Calculated properties

Within HSE06 on r2SCAN geometries, an In atom (bonded to 5 O; 2.69 Å from the defect) at interstitial H (charge +1; as a hydroxyl; nearest metals Ga at 2.5 Å, In at 2.7 Å, In at 2.8 Å, Ga at 3.1 Å and In at 3.1 Å) in amorphous InGaZnO4 (remark: such values missed their lab check, which had only other elements; a learned potential made the glass) is found to have a ¹¹⁵In C_Q of -158 MHz.